Q: What does r2SCAN+rVV10 give for SnHf2BaS6(010) (space group Pmc21)?
A: The specific surface energy is 0.22 J/m^2.